Simulation summary

* TiSi in F-43m, at 12 GPa: DFT (PBE) V/N 20.9 A^3/atom
* cubic Ce3 Tl1 in Pm-3m, #221, ε_biax = +1% in the (001) plane: DFT (PBEsol) magnetic moment 0.59 Bohr magnetons per atom